Calculations on orthorhombic Lu₂ZnN (space group Cmcm, #63) with r2SCAN meta-GGA yield a formation energy of -1.11 eV/atom.

With r2SCAN meta-GGA, we obtain for Ni4Zn3Si (space group P4/mmm) a formation energy of -0.32 eV/atom.

Calculations on hexagonal ThPtGa (space group P6̄2m, #189) with r2SCAN meta-GGA yield a formation energy of -1.14 eV/atom.

With rev-vdW-DF2, we obtain for α-SnS (space group Pnma) a formation energy of -0.54 eV/atom. As measured, it has a formation enthalpy of -100 kJ/mol, or -0.5182 eV/atom (298 K).